Calculated properties

SrxBa1−xWO4 (x = 0.1) (I4_1/a), random-alloy phase | HSE06 | computed energy band gap 6.31 eV
Cu6As4S9 (P1), substitutional iron on the arsenic site (Fe_As), Wyckoff position 1a (0.87, 0.29, 0.37) | r2SCAN with HSE06 band edges (remark: further charges may be stable) | (−1/−2) CTL above the VBM 0.82 eV | (−1/−2) CTL below the CBM 0.29 eV
(010)-oriented Sn2H3CPO3Cl2 surface (P-1), outermost layer H, subsurface H, HC and SnPOCl | r2SCAN+rVV10 | surface energy γ 0.14 J/m²
(10-11)-oriented La2Ni3Ru surface (R-3m), outermost layer a half layer of Ni, subsurface La | r2SCAN | work function φ 2.60 eV